Simulation summary

| Formula | Space group | System | Theory | Result |
|---|---|---|---|---|
| Mg₂ZrCu | No. 123 | - | r2SCAN meta-GGA | atomic volume 18.7 Å³ per atom |
| HfTiTaSn | No. 99 | - | DFT (PBEsol) | bulk modulus B 136 GPa |
| Ni₂CuAl₂ | No. 156 | - | HSE12s | atomic volume 13.1 Å³ per atom |
| Nb₄B₂SnTe | No. 187 | -2.4% strain applied along the [112̄0] axis | HSE06 hybrid DFT | atomic volume 16.2 Å³ per atom |